At the r²SCAN level, Er1 Na1 Se2 (R3̄m) shows a cell volume per atom of 25.0 Å³/atom. According to r²SCAN, Ga2 Ru1 Sc4 Zn1 (R3̄m) has a cell volume per atom of 17.9 Å³/atom. According to r²SCAN, Al2 In1 Sr6 (Immm) has a cell volume per atom of 39.5 Å³/atom. According to r²SCAN, Nb5 Pt1 Ti6 (Immm) has a cell volume per atom of 16.9 Å³/atom.